| Formula | Space group | Functional | Result |
|---|---|---|---|
| monoclinic GeMo₂O₈ | P2/c | the study of doping limits (r2SCAN, against HSE06's band edges) | n-type Fermi-level limit below EC 0.32 eV; EF − EV at the p-type doping limit 2.11 eV |
| orthorhombic SrCaSi | Pnma | the study of doping limits (r2SCAN, against HSE06's band edges) | n-type Fermi-level limit below EC -0.73 eV; EF − EV at the p-type doping limit -0.23 eV; lower of the n-type and p-type doping limits -0.73 eV |
| monoclinic Li₂SnS₃ | C2/c | the study of doping limits (r2SCAN+rVV10, against HSE06's band edges) | n-type Fermi-level limit below EC 0.00 eV; EF − EV at the p-type doping limit 0.78 eV; max(n-type doping limit below CBM, p-type doping limit above VBM) 0.78 eV |
| rhombohedral Sb₂SiTe₄ | R-3m | the study of doping limits (r2SCAN+rVV10, against HSE06's band edges) | n-type Fermi-level limit below EC 0.82 eV; EF − EV at the p-type doping limit 0.56 eV |
| ilmenite NaSbO3 | R-3 | the study of doping limits (r2SCAN, against HSE06's band edges) | n-type Fermi-level limit below EC -0.79 eV; EF − EV at the p-type doping limit 1.73 eV |
| RbPbBr3 | Cmcm | the study of doping limits (r2SCAN+rVV10, against HSE06's band edges) | n-type Fermi-level limit below EC 0.95 eV; EF − EV at the p-type doping limit 0.03 eV |
| ZnBeGe2N4 | I-4 | the study of doping limits (r2SCAN, against HSE06's band edges) | n-type Fermi-level limit below EC 0.71 eV; EF − EV at the p-type doping limit 1.41 eV |
| orthorhombic InAl₂N₃ | Cmc2₁ | the study of doping limits (r2SCAN, against HSE06's band edges) | n-type Fermi-level limit below EC -0.60 eV; EF − EV at the p-type doping limit 0.35 eV; lower of the n-type and p-type doping limits -0.60 eV |